{"formula": "regular In–O bond near the Al2O3/cation-terminated In0.5Ga0.5As(001) interface", "case": "0.5 Å into the amorphous Al2O3 from interface 1, the upper cation-terminated (001) face of In0.5Ga0.5As against Al2O3, total charge 0, reaction: In-O + H2O → In-OH + H-O", "xc": "RPBE", "remark": "one path at one site in one model; the products have a lower arrangement; not checked against measurements", "final-state energy, E_FS, with the bare neutral site and H2O in the gas phase as the energy zero [eV]": 0.96}